compound & symmetry & method & result \\
\hline
CsSrP & P4/nmm & HSE06 & calculated band gap 1.97 eV \\
K$_2$Sb$_4$O$_{11}$ & C2/m & r²SCAN & electron effective mass 0.41 m_e \\
Sr$_2$Pt$_2$O$_7$ & Fd$\bar{3}$m & r²SCAN & interband ε2 (3 eV) 8.0; interband ε2 (5 eV) 4.0 \\
CoSc$_6$Br$_{10}$ & P$\bar{1}$ & r²SCAN+rVV10 & elastic constant (C45) 0.7 GPa; elastic constant (C46) -0.9 GPa; elastic constant (C56) -1.0 GPa \\
Ba2YO4 & I4/mmm & r²SCAN & magnetisation 0.091 T; spin polarisation at Fermi level -100 % \\
Sc$_3$CoSi$_3$ & C2/m & HSE06 & sizes of the largest moments within atomic spheres (Co) 1.22 μB \\
PuSeS & P2$_1$/c & r²SCAN & resistivity times mean free path along worst axis 511 ×10⁻¹⁶ Ω m²; spin polarisation of current -5 % \\
La$_2$NiCuC & P4/mmm & r²SCAN & reflectance (450 nm) 44 %; reflectance (550 nm) 56 %; reflectance (633 nm) 49 %; reflectance (650 nm) 48 % \\
Sc$_4$Ru$_7$As$_6$ & Im$\bar{3}$m & r²SCAN & formation energy -0.86 eV/atom \\
RbNpVBr$_6$ & P$\bar{3}$1c & HSE06 & sizes of the largest moments within atomic spheres (Np) 3.77 μB; sizes of the largest moments within atomic spheres (V) 2.60 μB \\
Ti$_3$Fe$_2$Ni & P4/mmm & r²SCAN & magnetisation 0.14 T; spin polarisation at Fermi level 13 % \\
SrLa3Ni2O8 & Amm2 & r²SCAN+U & shear modulus 80.8 GPa; Young's modulus 206 GPa; Poisson ratio 0.28; density 6.73 g/cm³; hydrostatic bulk modulus 154 GPa; universal anisotropy index 0.10 \\